In1 Na1 Se1 Te1 in No. 9 / r2SCAN+rVV10 / ⟨V_Bader⟩(Na): 10.8 Å³ / ⟨V_Bader⟩(In): 21.9 Å³ / ⟨V_Bader⟩(Te): 50.9 Å³ / ⟨V_Bader⟩(Se): 41.9 Å³
Cu3CdFe4O12 in Im-3 / r2SCAN+U / ⟨V_Bader⟩(Cu): 8.8 Å³ / ⟨V_Bader⟩(Cd): 13.2 Å³ / ⟨V_Bader⟩(Fe): 7.1 Å³ / ⟨V_Bader⟩(O): 10.8 Å³